First-principles data

## a single Bi adatom at an A step (with a square microfacet) of Re(0001)
r2SCAN+rVV10 results
remark: this method missed its lab check on metal adatoms
adsorption energy at the step's foot, from the free atom (negative if bound): -5.024 eV

## lone Nb adatom at a step of Rh(100) whose edge runs along a close-packed row
RPBE results
remark: the same calculation in r2SCAN+rVV10 missed its lab check on metal adatoms
adsorption energy at the step's foot, from the free atom (negative if bound): -7.451 eV

## single Al adatom at an Zn-substituted B-type step of Al(111), with every second edge atom replaced by Zn
DFT (PBEsol) results
remark: the same calculation in r2SCAN+rVV10 missed its lab check on metal adatoms; the adatom is metastable, as it's lower once it enters or rearranges the surface; the added element's arrangement is assumed
adsorption energy at the step's foot, from the free atom (negative if bound): -3.485 eV

## isolated Co adatom at the B-type step (triangular microfacet) on Ru(0001)
r2SCAN+rVV10 results
remark: this method missed its lab check on metal adatoms; the program warned about an electronic state; the slab's magnetism may be an artefact
adsorption energy at the step's foot, from the free atom (negative if bound): -4.638 eV

## isolated Cu adatom at the B-type step (triangular microfacet) on Ti(0001)
r2SCAN+rVV10 results
remark: this method missed its lab check on metal adatoms
adsorption energy at the step's foot, from the free atom (negative if bound): -4.188 eV

## a single Zr adatom at a close-packed step of V(110)
RPBE results
remark: the same calculation in r2SCAN+rVV10 missed its lab check on metal adatoms; the program warned about an electronic state
adsorption energy at the step's foot, from the free atom (negative if bound): -6.079 eV